DFT results

- HfNbC2 (P4/mmm), (110) surface, 4.5 Å film: DFT-LDA density of states within about 0.2 eV of the Fermi energy 0.333 states/eV per atom
- D022 titanium trialuminide (I4/mmm): DFT (PBEsol) density of states within about 0.2 eV of the Fermi energy 0.427 states/eV per atom, mean Fermi velocity ⟨v_F⟩ 4.669 10⁵ m/s
- cobalt monophosphide, (100)-oriented film, about 8 Å thick, with B for the outermost P: DFT (PBEsol) density of states within about 0.2 eV of the Fermi energy 0.622 states/eV per atom
- ZrSnS2Se2 (P2/m), nanosheet, 3 layers: r2SCAN+rVV10 (remark: doubtful) density of states within about 0.2 eV of the Fermi energy 0.080 states/eV per atom
- AgMg3, (0001) film, about 12 Å thick: DFT (PBEsol) (remark: doubtful) density of states within about 0.2 eV of the Fermi energy 0.410 states/eV per atom
- Ta2NbAl9(100) surface (C2/m), 8.5 Å film: WC density of states within about 0.2 eV of the Fermi energy 0.705 states/eV per atom
- PdCrSb2, (10-10)-oriented film, about 7 Å thick, with P for the outermost Sb: DFT (PBEsol) density of states within about 0.2 eV of the Fermi energy 0.585 states/eV per atom, spin polarization near E_F 19.25 %, maximum local spin moment 2.528 μ_B
- Li2AuGa(110) surface (F-43m), 8.7 Å film: r2SCAN+D3(BJ) density of states within about 0.2 eV of the Fermi energy 0.265 states/eV per atom
- W2Mo(001) surface (I4/mmm), 14.2 Å film: PW91 density of states within about 0.2 eV of the Fermi energy 0.810 states/eV per atom
- TiW3 (C2/m), (100) surface, 13.4 Å film: r2SCAN meta-GGA density of states within about 0.2 eV of the Fermi energy 0.849 states/eV per atom
- RuZnB4(110) surface (Pmm2), 4.9 Å film: DFT (PBE) density of states within about 0.2 eV of the Fermi energy 0.275 states/eV per atom
- TaV2Nb3N6 (P-62m), (10-10) surface, 13.0 Å film: DFT (PBE) density of states within about 0.2 eV of the Fermi energy 0.471 states/eV per atom
- TiW4(100) surface (C2/m), 12.9 Å film: WC density of states within about 0.2 eV of the Fermi energy 0.702 states/eV per atom
- MnFe2Ni3(110) surface (Pmmm), 6.1 Å film: DFT (PBEsol) (remark: doubtful) density of states within about 0.2 eV of the Fermi energy 0.992 states/eV per atom
- LaNi2Si(11-20) surface (R-3m), 4.0 Å film: DFT (PBE) density of states within about 0.2 eV of the Fermi energy 0.955 states/eV per atom
- rock-salt cadmium(II) oxide(001) surface, 4.7 Å film: DFT (PBEsol) density of states within about 0.2 eV of the Fermi energy 0.073 states/eV per atom
- silver(I) chloride, (001)-oriented film, about 11 Å thick, with Au for the outermost Ag: DFT (PBEsol) density of states within about 0.2 eV of the Fermi energy 0.139 states/eV per atom
- PtNiGe2 (P21/m): DFT-LDA density of states within about 0.2 eV of the Fermi energy 0.383 states/eV per atom
- YIr2Si2 (I4/mmm), (100) surface, 8.0 Å film: DFT-LDA (remark: doubtful) density of states within about 0.2 eV of the Fermi energy 0.585 states/eV per atom
- C49 titanium disilicide(001) surface (Cmcm), 5.4 Å film: DFT (PBEsol) (remark: doubtful) density of states within about 0.2 eV of the Fermi energy 0.449 states/eV per atom
- CoCu2(0001) surface (P-3m1), 6.3 Å film: revPBE density of states within about 0.2 eV of the Fermi energy 1.115 states/eV per atom, spin polarization near E_F -69.39 %, maximum local spin moment 1.628 μ_B
- tetratantalum hafnium pentacarbide(100) surface (C2/m), 18.2 Å film: AM05 density of states within about 0.2 eV of the Fermi energy 0.325 states/eV per atom
- NbW2Mo(010) surface (Cmm2), 9.0 Å film: r2SCAN meta-GGA density of states within about 0.2 eV of the Fermi energy 0.690 states/eV per atom
- LaPt2GeSi (Pmm2), (010) surface, 15.1 Å film: DFT (PBEsol) density of states within about 0.2 eV of the Fermi energy 0.511 states/eV per atom